First-principles data

## Bi2SrBaLi2 (P-3m1)
DFT-PBEsol results
Θ_D (elastic): 209.7 K

## HfSi (C2/c)
DFT-PBEsol results
Θ_D (elastic): 405.1 K

## Pd7NiB4 (Cm)
MACE-MPA-0 (machine-learned potential) results
Θ_D (elastic): 331.4 K

## Ni5Ti (Cmmm)
DFT-PBEsol results
Θ_D (elastic): 492.6 K

## Sn4RhLa2 (Amm2)
DFT-PBEsol results
Θ_D (elastic): 234.3 K

## InZn2AsN4 (Pmn2_1)
DFT-PBEsol results
Θ_D (elastic): 496.0 K

## Pt7Cu5 (C2/m)
DFT-PBEsol results
Θ_D (elastic): 281.1 K

## Ga2PdLaSi (Imm2)
DFT-PBEsol results
Θ_D (elastic): 319.9 K

## Pt4SeS3 (Pm-3m)
SevenNet-l3i5 (machine-learned potential) results
Θ_D (elastic): 188.1 K

## Cd2AlIn3O8 (R-3m)
DFT-HSE06 results
Θ_D (elastic): 420.3 K

## Pt2LaMg2 (Fmmm)
DFT-PBEsol results
Θ_D (elastic): 193.3 K

## Ag2GeSSe2 (Cmc2_1)
DFT-PBEsol results
Θ_D (elastic): 190.5 K

## Zr2TeSe (Pmc2_1)
SevenNet-0 (machine-learned potential) results
Θ_D (elastic): 265.9 K

## GaAl4P4As (Cm)
PET-OMat-S (machine-learned potential) results
Θ_D (elastic): 470.1 K

## Ir5Sc6Mg (Immm)
DFT-PBEsol results
Θ_D (elastic): 335.6 K

## AuCuCaSiSe4 (C2)
PET-OMat-S+D3(BJ) (machine-learned potential) results
Θ_D (elastic): 171.0 K

## VPd3 (Pm-3m)
DFT-PBEsol results
Θ_D (elastic): 408.2 K

## Ga2ZnBa8 (C2/m)
DFT-PBEsol results
Θ_D (elastic): 133.6 K

## GaInRb2As2O (Cm)
DFT-r2SCAN results
Θ_D (elastic): 230.9 K

## AlFeCr2 (F-43m)
DFT-PBEsol results
remark: doubtful
Θ_D (elastic): 588.0 K

## MgCaF4 (I4_1md)
DFT-HSE06 results
Θ_D (elastic): 440.7 K

## AgCsTeS3 (P2_1/c)
DFT-PBEsol results
Θ_D (elastic): 167.2 K

## CaNb2Pt2 (Fmmm)
DFT-r2SCAN results
Θ_D (elastic): 193.1 K

## Ca4N2BrI (R-3m)
DFT-PBEsol results
Θ_D (elastic): 371.3 K

## Y8FeGa2 (C2/m)
DFT-PBEsol results
Θ_D (elastic): 205.0 K

## Ga4Zr8BC3 (R-3m)
PET-OMAD-S (machine-learned potential) results
Θ_D (elastic): 428.6 K

## LaY2AlO6 (R3)
DFT-PBEsol results
Θ_D (elastic): 490.3 K

## NbRhAs2 (Pnma)
DFT-PBEsol results
Θ_D (elastic): 421.4 K

## Cd2Pd3MnTi2 (Fmmm)
PET-OMat-S (machine-learned potential) results
Θ_D (elastic): 250.1 K

## Bi2AuAgSr2 (P-4m2)
SevenNet-l3i5 (machine-learned potential) results
Θ_D (elastic): 78.11 K

## Ti2Mg2BaO7 (Cmm2)
rigid-ion Morse (force field) results
Θ_D (elastic): 543.3 K

## Pt2TaSe3Te3 (Cm)
DFT-PBEsol results
Θ_D (elastic): 165.8 K